First-principles data

r2SCAN gives migration of the La interstitial in zircon-type HfSiO4 (charge state +3) a migration barrier along [0 0 1] of 1.91 eV and an upper bound to the energy barrier for migration in three dimensions of 2.38 eV.
HSE06 predicts that migration of the Zr interstitial in zinc-blende GaAs (charge state +2, unpaired electrons: 2) (remark: The search reached its limit of time before it had tried every likely hop, so a lower path is likelier than usual; If the spin changes on the way, to 0 unpaired electrons, the barrier in r2SCAN could be as low as 1.20 eV; If the spin changes on the way, to 0 unpaired electrons, the barrier in HSE06 could be as low as 1.32 eV) has a three-dimensional migration energy of 1.93 eV.
r²SCAN on a learned potential's paths gives Ca vacancy hopping in triclinic CaSi2O5 (ion charge: 2, path: the easiest) a barrier height for migration of 3.18 eV.
r2SCAN predicts that migration of the Si interstitial in zinc-blende GaSb (charge state 0) has a three-dimensional migration energy of 0.40 eV.
r2SCAN predicts that O migration by the interstitial mechanism in ZnS (zinc-blende, charge -2) (remark: this method missed its lab check) has a three-dimensional diffusion barrier of 1.76 eV.
RPA+ on r²SCAN's orbitals gives diffusion of Si-site Ga via Si vacancies in 4H-SiC (charge state -2, unpaired electrons: 3) (remark: The lowest form has the vacancy as far from the guest as the definition allows, so they may repel, and be kept together only by the definition; At the lowest form or the saddle a carrier is only weakly bound, and spreads over much of the supercell; If the spin changes on the way, to 1 unpaired electrons, the barrier in r2SCAN could be as low as 3.64 eV; If the spin changes on the way, to 1 unpaired electrons, the barrier in HSE06 could be as low as 3.52 eV; r2SCAN's gap at that k-point is only 0.37 eV in one structure, and the RPA is unsure at small gaps; The program warned of lost_moment; this method missed its lab check) a migration energy barrier Em within the (0 0 1) plane of 3.86 eV.
HSE06 gives Pd migration by the interstitial mechanism in Ga2O3 (C2/m) (β-phase, charge +2) a migration barrier along [0 1 0] of 1.14 eV.
r2SCAN gives migration of the Pt interstitial in bixbyite Sc2O3 (charge state +2) a three-dimensional migration energy of 1.33 eV.
HSE06 gives diffusion of Ga-site Sn via Ga vacancies in zinc-blende GaP (charge state -2) a three-dimensional migration energy of 2.30 eV and a highest TS energy among impurity hops of 1.89 eV.
r2SCAN gives Ar migration by the interstitial mechanism in GaN (P63mc) (wurtzite, charge 0) a 2D migration barrier in the (0 0 1) plane of 1.19 eV and an upper bound to the energy barrier for migration in three dimensions of 1.83 eV.
RPA+ on r²SCAN's orbitals predicts that diffusion of Ge-site Y via Ge vacancies in rutile GeO2 (charge state -5) (remark: The guest and the vacancy have formal charges of one sign, so they may repel, and be kept together only by the definition; this method missed its lab check) has a migration energy barrier Em within the (1 1 0) plane of 2.65 eV.
r²SCAN+rVV10 on a learned potential's paths gives migration of the S interstitial in CdGaSbS (R3m) (path: the easiest) a barrier height for migration of 0.47 eV.
HSE06 predicts that Ti migration by the interstitial mechanism in WS2 (P63/mmc) (bulk 2H, charge +1, unpaired electrons: 3) has a 2D migration barrier in the (0 0 1) plane of 0.81 eV.
r2SCAN predicts that Hf migration by the interstitial mechanism in AlN (wurtzite, charge +4) (remark: In r2SCAN a form with the displaced host atom further from the guest, or the host further rearranged, lies up to 0.6 eV below the lowest compact form; this method missed its lab check) has a migration energy barrier Em within the (0 0 1) plane of 1.80 eV.
CCSD(T) embedded in RPA+ predicts that migration of the As interstitial in diamond-cubic Si (charge state -1) (remark: HSE06's gap at that k-point is only 0.49 eV in one structure, and the RPA is unsure at small gaps; The program warned of gap_may_close) has a three-dimensional diffusion barrier of 0.61 eV.
r2SCAN predicts that Sb migration by the interstitial mechanism in ZnSe (zinc-blende, charge +3) (remark: this method missed its lab check) has a three-dimensional diffusion barrier of 0.32 eV.
RPA+ on r²SCAN's orbitals gives migration of the N interstitial in bixbyite Y2O3 (charge state -3) (remark: In r2SCAN a form with the displaced host atom further from the guest, or the host further rearranged, lies up to 0.3 eV below the lowest compact form; this method missed its lab check) a three-dimensional diffusion barrier of 2.14 eV.
RPA+ on HSE06's orbitals gives migration of the Sb interstitial in zinc-blende ZnTe (charge state -1) (remark: The final single points moved r2SCAN's barrier by +0.14 eV, so it depends on the k-points, or on which electronic state a run finds; this method missed its lab check) a three-dimensional diffusion barrier of 0.49 eV.
r²SCAN on a learned potential's paths predicts that migration of the F interstitial in CaF2 (Fm-3m) (ion charge: -1, path: the easiest) has a barrier height for migration of 0.60 eV.
r2SCAN gives migration of the O interstitial in zinc-blende BAs (charge state 0) (remark: this method missed its lab check) a three-dimensional diffusion barrier of 2.47 eV.
RPA+ on r²SCAN's orbitals predicts that migration of the Co interstitial in corundum Al2O3 (charge state +1, unpaired electrons: 2) (remark: this method missed its lab check) has a migration energy barrier Em within the (0 0 1) plane of 3.11 eV.
HSE06 predicts that Be migration by the interstitial mechanism in SiO2 (P3221) (α-quartz, charge +2) has a migration barrier along [0 0 1] of 0.50 eV.
HSE06 predicts that migration of the Mn interstitial in zinc-blende AlAs (charge state +2, unpaired electrons: 5) has a three-dimensional migration energy of 0.92 eV.
r2SCAN gives migration of the Na interstitial in rhombohedral LiTaO3 (charge state +1) (remark: this method missed its lab check) a three-dimensional diffusion barrier of 2.26 eV.